Computed values

ZrRuGa2 (P21/m) was studied in r2SCAN, where its ρλ product along the least favorable axis equals 30.9 ×10⁻¹⁶ Ω m².